SnPbGe2CSi3 (Pm) by DFT-PBEsol (remark: doubtful: the cell and its end members may not have kept one structure) -> ΔH_mix relative to SnPbGe3Si3 (Pm) and SnPbC3Si3 (Pm) 69.24 meV/atom